First-principles data

RPBE//r²SCAN+rVV10 predicts that the etch step (*Si)2(*SiI)SiI + HCl(g) → (*Si)2SiICl + *SiHI (HCl breaking the Si-Si dimer bond) on Si(100)(2×1) with two I atoms per dimer (one on each Si) (A_cell = 1.18 nm²) (remark: r2SCAN+rVV10 missed its lab check on barriers; includes the strain of a crowded layer) has an activation barrier relative to the adsorbed reactants of 3.20 eV, a saddle-point energy relative to the separated-reactant asymptote of 3.19 eV and a reverse barrier of 1.18 eV.

HSE06-D3(BJ)//r²SCAN+rVV10 gives the ligand transfer F* + B(CH3)3 → CH3* + BF(CH3)2, which hands CH3 to a top Zr atom (originally bonded to 5 F and 3 O) on fluorinated monoclinic ZrO2(-111), with 18.0 F per nm² (1.33 nm² cell) (remark: r2SCAN+rVV10 missed its lab check on barriers; the starting site has a lower form; the surface is metastable, as it has a lower form) an activation barrier relative to the adsorbed state of 1.29 eV, a saddle-point energy relative to the separated reactants of 0.83 eV, a reverse activation barrier relative to the adsorbed products of 0.33 eV and an overall barrier including desorption (largest rise from any state to a later one) of 1.29 eV.

HSE06-D3(BJ)//r²SCAN+rVV10 predicts that the reaction Ga(C2H5)2* → GaH(C2H5)* + C2H4(g) (β-hydride elimination; the group's β H atom goes to the Ga atom that bore the alkyl) at the two atoms of one dimer (Ge-Ga(C2H5)2 and Ge-H) on otherwise H-covered Si(001)-2×1, with its top layer of Ge (A_cell = 2.36 nm²) (remark: not checked against measurements) has an energy barrier of 1.45 eV, an activation barrier for the reverse reaction, starting from the adsorbed products of 0.49 eV and an overall energy barrier including desorption (largest rise from any state to a subsequent one) of 1.55 eV.

rev-vdW-DF2//r²SCAN+rVV10 gives the reaction CH3* + H* → CH4(g) (recombinative desorption) at two bonded surface atoms (Ga-CH3 and P-H) on otherwise clean GaAs(110) (1.35 nm² cell) (remark: r2SCAN+rVV10 missed its lab check on barriers; a higher saddle may lie on the way) a reaction barrier of 1.78 eV and an Ea,rev (from adsorbed products) of 1.86 eV.

r²SCAN on r²SCAN+rVV10 geometries predicts that the reaction Si-O + CH3OH → Si-OCH3 + H-O of one molecule with one Si-O bond in amorphous SiO2 with one OH group to six Si (modelled as Si36O75H6) (at the bond with the lowest transition state found) (remark: barely checked against measurements; the glass is a bond-switching model; probably about 0.2 eV too low, to judge by coupled cluster on molecules) has an activation energy relative to the molecule's lowest-energy state next to the bond of 0.74 eV.

ωB97M-V//r²SCAN+rVV10 predicts that the reaction O-H* + Ir(EtCp)(cod) → O-Ir(cod)* + EtCpH (first ligand exchange; cod = 1,5-cyclooctadiene) on hydroxylated α-cristobalite SiO2(101) with 4.9 single silanols per nm² (in-plane supercell area 1.63 nm²) (remark: r2SCAN+rVV10 missed its lab check on barriers; the saddle may be that of another motion) has an activation energy (largest minimum-to-saddle rise) of 1.77 eV, a ΔETS with reactants at infinite separation as reference of 0.74 eV and an E_rev‡, largest minimum-to-saddle rise of 0.64 eV.

r²SCAN+rVV10 predicts that the reaction O-H* + O-Ta(NtBu)(NEt2)2* → (O)2Ta(NtBu)(NEt2)* + HNEt2 (later ligand exchange; following O-H* + Ta(NtBu)(NEt2)3 → O-Ta(NtBu)(NEt2)2* + HNEt2; the grafted Ta is bonded to two O and one OH of the surface) on hydroxylated m-HfO2(001) (7.6 bridging OH nm⁻²) (A_cell = 1.06 nm²) (remark: this method missed its lab check on barriers) has an energy barrier of 1.18 eV and an activation barrier for the reverse reaction, starting from the adsorbed products of 1.17 eV.

HSE06-D3(BJ)//r²SCAN+rVV10 predicts that the ligand transfer F* + PCl3 → Cl* + PFCl2, which hands Cl to a top Zn atom (originally bonded to 4 F and 1 O) on fluorinated hexagonal wurtzite (P6_3mc) ZnO(10-10) with 11.9 F/nm² (1.34 nm² slab cell) (remark: r2SCAN+rVV10 missed its lab check on barriers; a higher saddle may lie on the way; the barrier may be largely the molecule's release from another site; the surface is metastable, as it has a lower form) has an activation barrier relative to the adsorbed state of 0.56 eV, a saddle-point energy relative to the separated reactants of -0.05 eV and a reverse activation barrier relative to the adsorbed products of 0.57 eV.

rev-vdW-DF2//r²SCAN+rVV10 predicts that the reaction As(CH3)3(g) → As(CH3)2* + CH3* (dissociative adsorption) at the two atoms of one dimer (bare As and bare As) on clean GaAs(001)-c(4×4)β (the dimer is the middle one of its block, 1.28 nm² cell) (remark: r2SCAN+rVV10 missed its lab check on barriers; the saddle covers only part of the step; the saddle may be that of another motion) has an activation barrier relative to the adsorbed state of 2.72 eV and a ΔETS with reactants at infinite separation as reference of 2.22 eV.

RPBE//r²SCAN+rVV10 gives the ligand transfer F* + SiCl3(CH3) → Cl* + SiFCl2(CH3), which hands Cl to a top In atom (originally bonded to 3 O and 3 F) on F-terminated bixbyite In2O3(111) (3.4 F nm⁻²) (1.78 nm² slab cell) (remark: r2SCAN+rVV10 missed its lab check on barriers; the reagent may bind far more strongly at the surface's O) an activation barrier relative to the adsorbed state of 1.35 eV and an overall barrier including desorption (largest rise from any state to a later one) of 1.71 eV.

HSE06-D3(BJ)//r²SCAN+rVV10 gives the reaction NH3(g) → NH2* + H* (dissociative adsorption; NH2 goes to the Al atom and H to the N atom) at two top atoms that face each other across a trough (bare Al and bare N) on clean (10-10)-oriented AlN surface (in-plane supercell area 1.23 nm²) (remark: r2SCAN+rVV10 missed its lab check on barriers) an activation barrier relative to the adsorbed state of 0.16 eV, a ΔETS with reactants at infinite separation as reference of -1.80 eV and a reverse barrier of 0.30 eV.

r²SCAN on r²SCAN+rVV10 geometries gives the reaction Si-O + H2S → Si-SH + H-O of one molecule with one Si-O bond in B/P co-doped amorphous silica (3 B and 2 P per 14 Si, Si28B6P4O75 supercell) (for one reaction site picked to give a low-energy transition state, where O joining 1 P and 1 Si at 123° is displaced from Si bonded to 4 O, breaking a 1.66 Å bond) (remark: barely checked against measurements; the glass is a bond-switching model; other bonds change too; probably about 0.2 eV too low, to judge by coupled cluster on molecules) an activation energy relative to the molecule's lowest-energy state next to the bond of 1.23 eV.

RPBE//r²SCAN+rVV10 predicts that the etch step (*C)3Si• + NF3(g) → (*C)3SiF + NF2(g) (the dangling bond taking F from NF3) on (0001)-oriented 4H-SiC in which every outermost silicon atom carries one hydrogen atom (A_cell = 0.98 nm²) (remark: r2SCAN+rVV10 missed its lab check on barriers; on the hexagonally stacked one of this polytype's two terraces; semilocal DFT tends to lower or remove radicals' barriers) has an activation barrier relative to the adsorbed reactants of 0.08 eV, a saddle-point energy relative to the separated-reactant asymptote of 0.13 eV, an energy barrier for the reverse reaction, starting from an intermediate of 3.74 eV and an overall energy barrier (largest increase from any state to a subsequent one, including desorption) of 0.13 eV.

RPBE//r²SCAN+rVV10 gives the ligand transfer F* + AlCl(CH3)2 → Cl* + AlF(CH3)2, which hands Cl to a top Ni atom (originally bonded to 5 F) on NiF2(110) (1.20 nm² cell) (remark: r2SCAN+rVV10 missed its lab check on barriers; no saddle was found; the ligand ends on another atom) an activation barrier relative to the adsorbed state of 0.13 eV.

rev-vdW-DF2//r²SCAN+rVV10 predicts that the etch step (*N)2(*NH)Si(OCH3) + HCl(g) → (*N)2(*NH)SiCl + CH3OH(g) (HCl replacing OCH3) on NH2/NH-terminated β-Si3N4(0001) (6.0 NH2/nm², 6.0 NH/nm²) (A_cell = 1.50 nm²) (remark: r2SCAN+rVV10 missed its lab check on barriers; a higher saddle may lie on the way; a proton is already shared or passed in the adsorbed state; the saddle may be that of another motion) has an activation barrier relative to the adsorbed reactants of 2.15 eV.

PBE0-D3(BJ) on r²SCAN+rVV10 geometries predicts that the reaction Nb-O + NH3 → Nb-NH2 + H-O of one molecule with one Nb-O bond in a-Nb2O5 (at a typical Nb–O–Nb linkage of 110°, breaking bond 2.05 Å, target Nb bonded to 7 O, leaving O to 2 Nb) (remark: barely checked against measurements; a learned potential made the glass; other bonds change too; probably about 0.2 eV too low, to judge by coupled cluster on molecules; the search is unsure in glasses with a metal; includes the molecule's move from another atom, where it may react more easily; the attacked bond doesn't fully break) has an activation energy relative to the molecule's lowest-energy state next to the bond of 2.00 eV.

r²SCAN+rVV10 gives the reaction Ge-H* + ZrCp(NMe2)3 → Ge-NMe2* + ZrH(C5H5)(NMe2)2 (ligand's swap with surface hydrogen) on Ge(100)-(2×1) with H-Ge-Ge-H surface dimers (in-plane supercell area 1.28 nm²) (remark: not checked against measurements; a lower path may exist) an activation barrier relative to the adsorbed state of 0.96 eV, a ΔETS with reactants at infinite separation as reference of 0.29 eV, an Ea,rev (from adsorbed products) of 0.11 eV and an overall energy barrier including desorption (largest rise from any state to a later one) of 1.40 eV.

PBE0-D3(BJ) on r²SCAN+rVV10 geometries predicts that the reaction Ti-O + H2 → Ti-H + H-O of one molecule with one Ti-O bond in a-SrTiO3 (Ti–O scission at a site chosen as representative, 1.74 Å bond, target Ti bound to 5 O, leaving-group O shared by 1 Ti and 3 Sr at 111°, 127° and 142° to the cleaved bond) (remark: barely checked against measurements; a learned potential made the glass; other bonds change too; probably about 0.2 eV too low, to judge by coupled cluster on molecules; the search is unsure in glasses with a metal; reducing the cations instead may be far more favourable; includes the molecule's move from another atom, where it may react more easily; the attacked bond doesn't fully break) has an activation energy relative to the molecule's lowest-energy state next to the bond of 1.09 eV.

HSE06-D3(BJ)//r²SCAN+rVV10 gives the reaction H2(g) + CH3* → H* + CH4(g) (exchange with a surface group; the molecule's H atom bonds to the surface group's C atom, and the rest of the molecule stays on the surface) at a surface Al atom on otherwise clean AlAs(110) (a neighbouring As bears H, 1.36 nm² cell) (remark: not checked against measurements) an activation barrier relative to the adsorbed state of 1.18 eV, a ΔETS with reactants at infinite separation as reference of 1.02 eV, an Ea,rev (from adsorbed products) of 1.17 eV and an overall energy barrier including desorption (largest rise from any state to a later one) of 1.18 eV.

RPBE//r²SCAN+rVV10 gives the reaction CCl4(g) → CCl3* + Cl* (dissociative adsorption; CCl3 goes to the As atom and Cl to the In atom) at a threefold atom at the trench's edge and the dimer atom that it bears (bare In and bare As) on InAs(001)-β2(2×4), clean (in-plane supercell area 2.96 nm²) (remark: r2SCAN+rVV10 missed its lab check on barriers; its electronic state is in doubt) an activation barrier relative to the adsorbed state of 0.39 eV, a ΔETS with reactants at infinite separation as reference of 0.65 eV, a reverse barrier of 1.77 eV and an energetic span of the reaction path (largest rise from any state to a later one) of 0.65 eV.

r²SCAN on r²SCAN+rVV10 geometries gives the reaction Hf-O + CH3OH → Hf-OCH3 + H-O of one molecule with one Hf-O bond in a-HfSiO4 (at a typical 2.02 Å bond making Hf–O–Hf angles of 113° and 147°, target Hf bonded to 6 O, leaving O to 3 Hf) (remark: barely checked against measurements; a learned potential made the glass; other bonds change too; probably about 0.2 eV too low, to judge by coupled cluster on molecules; the search is unsure in glasses with a metal; includes the molecule's move from another atom, where it may react more easily; the attacked bond doesn't fully break) an activation energy relative to the molecule's lowest-energy state next to the bond of 0.79 eV.

rev-vdW-DF2//r²SCAN+rVV10 gives the reaction Me* → CH2* + H* (ligand's decomposition on a metal; following CH4 → Me* + H) on clean Pt(111) (in-plane supercell area 1.07 nm²) (remark: its electronic state is in doubt) a reaction barrier of 0.76 eV and a reverse barrier of 0.57 eV.

rev-vdW-DF2//r²SCAN+rVV10 predicts that the ligand transfer F* + SiCl2(CH3)2 → Cl* + SiFCl(CH3)2, which hands Cl to the added Zn atom (originally bonded to 5 F) on (110) ZnF2 with one additional ZnF2 unit (1.65 nm² slab cell) (remark: r2SCAN+rVV10 missed its lab check on barriers) has an activation barrier relative to the adsorbed state of 0.24 eV, a saddle-point energy relative to the separated reactants of -0.70 eV and a reverse activation barrier relative to the adsorbed products of 0.96 eV.

RPBE//r²SCAN+rVV10 predicts that the reaction InCH3(g) + H* → InH(CH3)* (insertion in a surface bond) at a surface N atom on H-covered InN(000-1) surface (θ_H = 0.75 ML, cell area 1.30 nm²) (remark: not checked against measurements) has an activation barrier relative to the adsorbed state of 1.54 eV, a ΔETS with reactants at infinite separation as reference of 0.98 eV and a reverse barrier of 0.86 eV.